Q: What does rev-vdW-DF2 give for Ti(N(CH3)2) adsorbed on Si-terminated TiSi(210) (axes b < c < a)?
A: The shortest bond from adsorbate Ti to surface Ti is 2.48 Å, the shortest bond from adsorbate Ti to surface Si is 2.73 Å, the shortest bond from adsorbate N to surface Ti is 2.17 Å, the Ti-N bond length within the adsorbate is 2.06 Å and the C-N bond length within the adsorbate is 1.47 Å.

Q: What does rev-vdW-DF2 give for Ti(CH3)Cp adsorbed on Al-terminated Al3Ti(110)?
A: The shortest bond from adsorbate Ti to surface Ti is 2.77 Å, the shortest bond from adsorbate Ti to surface Al is 2.78 Å, the shortest bond from adsorbate C to surface Al is 2.14 Å, the longest Ti-C bond length within the adsorbate is 2.43 Å and the longest C-C bond length within the adsorbate is 1.43 Å.